La6MnZnN2 (I4/mmm) | DFT-r2SCAN (remark: doubtful: the cell and its end members may not have kept one structure) | La3ZnN–La3MnN mixing energy (P4/mmm endmembers as reference): 6.310 meV/atom